First-principles data

crystal, system, functional, remark, result
substrate-free film comprising 5 (111) cation planes of the cubic HfO2 crystal (P-43m), 1 HF adsorbed on each surface per 44 Å² cell, r2SCAN+rVV10, "not checked against measurements; the film left that phase as it relaxed, and what it became depends on the search", "effective coordination number in cation layer 1 (counted from the surface, mean of both faces) 6.0; effective coordination number in cation layer 2 (counted from the surface, mean of both faces) 6.9; effective coordination number in cation layer 3 (counted from the surface, mean of both faces) 6.9"
a free-standing (101) film of 5 cation layers cut from tetragonal (P42/nmc) Hf0.5Zr0.5O2, "indexed on a 3.6 × 3.6 × 5.2 Å cell, Hf and Zr in alternate planes, with 1 H2O taken up on each face per 45 Å² cell", r2SCAN+rVV10, not checked against measurements; sensitive to the arrangement of H, effective coordination number in cation layer 1 (counted from the face with the higher vacuum level) 5.9; effective coordination number in cation layer 2 (counted from the face with the higher vacuum level) 6.7; effective coordination number in cation layer 3 (counted from the face with the higher vacuum level) 6.8; effective coordination number in cation layer 4 (counted from the face with the higher vacuum level) 6.7; effective coordination number in cation layer 5 (counted from the face with the higher vacuum level) 5.9